Crystal  Symmetry  Theory  Average plasma frequency [eV]
Mg2Pd2Ga  C2/c  r²SCAN, from the Fermi surface  4.75
SrCo₂Ge₂  I4/mmm  r²SCAN+rVV10, from the Fermi surface  3.37
K₅Bi₂Sb₂  C2/m  r²SCAN+rVV10, from the Fermi surface  1.19
Ti₅In₄Al  P4/mmm  r²SCAN, from the Fermi surface  2.84
Zr4RhAg  P4/mmm  r²SCAN, from the Fermi surface  3.57
L21 ScAg₂In  -  r²SCAN, from the Fermi surface  4.74
Bi2Te3-type In2Te3  R-3m  r²SCAN+rVV10, from the Fermi surface  2.40
Zr₃B₄  Immm  r²SCAN, from the Fermi surface  4.28
Cs₂TlMgBr₆  Fm3̄m  r²SCAN+rVV10, from the Fermi surface  1.61
SrAl₄  I4/mmm  r²SCAN, from the Fermi surface  4.36
CaGe₂ (calcium digermanide)  P3̄m1  r²SCAN, from the Fermi surface  1.76
AgSnTe₂  P4/mmm  r²SCAN, from the Fermi surface  4.89